First-principles data

Task: estimate the ωB97M-V//ωB97X-D3(BJ) result for gaseous AlMe(NMe2) (name: (dimethylamido)(methyl)aluminium).
Answer: proportion of Al 3p character in the vertically ionised molecular orbital 39 %, proportion of Al 3s character in the vertically ionised molecular orbital 33 %, proportion of C 2p character in the vertically ionised molecular orbital 12 %, hole-orbital weight outside the occupied free-atom shells (vertical ionization) 6 % and hole-orbital RMS radius (vertical ionisation) 1.8 angstrom

Q: What does ωB97M-V//ωB97X-D3(BJ) give for gaseous Al(SiH3) (name: (silyl)aluminium)?
A: The proportion of Al 3p character in the vertically ionised molecular orbital is 31 %, the proportion of Si 3p character in the vertically ionised molecular orbital is 27 %, the proportion of Al 3s character in the vertically ionised molecular orbital is 25 %, the proportion of H 1s character in the vertically ionised molecular orbital is 7 %, the hole-orbital weight outside the occupied free-atom shells (vertical ionization) is 7 % and the hole-orbital RMS radius (vertical ionisation) is 2.1 angstrom.